DFT results

AgAl₃₁O₄₈ (R3); r²SCAN; shear modulus μ: 157 GPa; Young's modulus E: 390 GPa
Mg2CdTeSe2 (Cmc21); r²SCAN; calculated VBM–CBM gap: 2.45 eV
Hf3Ta2Ge3C (P63/mcm); r²SCAN; bulk modulus K: 185 GPa
double perovskite Ba2ScTaO6 (Fm-3m); HSE; min[E_CB2(k) − E_CB1(k)] for k near the CBM (HSE06, up to 5 eV): 0.00 eV